Q: What does r2SCAN give for OsO(PO4) [C2/c, #15]?
A: The separation of the two highest valence bands in the VBM spin channel is 0.00 eV.

Task: estimate the r2SCAN+U result for CsCr3O8 [Pnma].
Answer: separation of the two highest valence bands in the VBM spin channel 0.00 eV

Task: estimate the r2SCAN+U+rVV10 result for VF4 [I4/mmm, #139].
Answer: separation of the two highest valence bands in the VBM spin channel 2.20 eV

Task: estimate the r2SCAN+rVV10 result for CeAuBr6 [C2/m, #12].
Answer: separation of the two highest valence bands in the VBM spin channel 0.73 eV

Task: estimate the r2SCAN result for Sr2Pb2YCu3O8 [Pmna].
Answer: separation of the two highest valence bands in the VBM spin channel 0.00 eV

Task: estimate the r2SCAN result for Cr4O2SeS [Pm, #6].
Answer: separation of the two highest valence bands in the VBM spin channel 0.00 eV

Task: estimate the r2SCAN result for Rb4OsO4 [C2/m].
Answer: separation of the two highest valence bands in the VBM spin channel 0.00 eV

Q: What does r2SCAN+rVV10 give for C14H11GdN2O11 [P-1, #2]?
A: The separation of the two highest valence bands in the VBM spin channel is 0.01 eV.

Task: estimate the r2SCAN+rVV10 result for PuHCl [R-3m, #166].
Answer: separation of the two highest valence bands in the VBM spin channel 0.41 eV

Task: estimate the r2SCAN result for LaNiIO6 [P312, #149].
Answer: separation of the two highest valence bands in the VBM spin channel 0.00 eV

Q: What does r2SCAN+U give for Li4CoMnO6 [C2, #5]?
A: The separation of the two highest valence bands in the VBM spin channel is 0.03 eV.

Task: estimate the r2SCAN+rVV10 result for EuAg2GeSe4 [I222, #23].
Answer: separation of the two highest valence bands in the VBM spin channel 0.09 eV